First-principles data

1. bare W(110) surface, HfCl4 adsorbed on a full inhibitor layer of butyltrihydroxysilane (bound by Si(nBu)(OH)3 → SiC4H11O3* + ½ H2; 5.4 per nm²), 1.48 nm² cell: optB88-vdW//r2SCAN+rVV10 (remark: not checked against measurements) molecular adsorption energy (negative if bound) -0.54 eV
2. bare Ru(0001) surface, dichlorobis(cyclopentadienyl)hafnium adsorbed on a full inhibitor layer of butanethiol (bound by BuSH → C4H9S* + ½ H2; 5.7 per nm²), 1.57 nm² cell: optB88-vdW//r2SCAN+rVV10 (remark: not checked against measurements) molecular adsorption energy (negative if bound) -0.71 eV
3. a-HfO2 slab with 6.7 surface OH per nm², trimethylaluminium adsorbed, 1.19 nm² cell: ωB97M-V//r2SCAN+rVV10 (remark: not checked against measurements; one patch of a glass that a learned potential made) molecular adsorption energy (negative if bound) -1.75 eV
4. NH2/NH-terminated amorphous Si3N4 (4.3 NH2/nm², 4.3 NH/nm²), tetrakis(dimethylamido)hafnium adsorbed on a full inhibitor layer of butanoic acid (bound by nPrCOOH + NH2* → C4H7O2* + NH3; 4.3 per nm²), 1.16 nm² cell: ωB97M-V//r2SCAN+rVV10 (remark: not checked against measurements; one patch of a glass that a learned potential made; the slab has a lower form) molecular adsorption energy (negative if bound) -0.81 eV
5. clean TiN (100) facet, MoO2Br2 adsorbed on a full inhibitor layer of bis(dimethylamino)dimethylsilane (bound by SiMe2(NMe2)2 → SiC4H12N* + C2H6N*; 1.1 per nm²), less one molecule per cell,, 1.78 nm² cell: optB88-vdW//r2SCAN+rVV10 (remark: not checked against measurements; its electronic state is in doubt) molecular adsorption energy (negative if bound) -4.59 eV
6. methyl-terminated amorphous SiO2 with residual OH (2.8 Si-CH3 and 1.4 OH per nm²), a model of SiOCH, acetylacetone (enol) adsorbed, 1.45 nm² cell: ωB97M-V//r2SCAN+rVV10 (remark: not checked against measurements; one patch of a glass that a learned potential made; the slab may have a lower form) molecular adsorption energy (negative if bound) -0.87 eV
7. a-Al2O3 slab with 7.2 surface OH per nm², bis(ethylcyclopentadienyl)ruthenium adsorbed on a full inhibitor layer of butylphosphonic acid (bound by BuPO3H2 + OH* → PC4H10O3* + H2O; 5.4 per nm²), 1.11 nm² cell: rev-vdW-DF2//r2SCAN+rVV10 (remark: not checked against measurements; one patch of a glass that a learned potential made; the reference layer relaxed to a lower form; the slab has a lower form) molecular adsorption energy (negative if bound) -0.67 eV
8. bare Cu(111), tricarbonyl(trimethylenemethane)ruthenium adsorbed on a full inhibitor layer of hexanethiol (bound by HexSH → C6H13S* + ½ H2; 6.1 per nm²), 1.48 nm² cell: optB88-vdW//r2SCAN+rVV10 (remark: not checked against measurements) molecular adsorption energy (negative if bound) -0.37 eV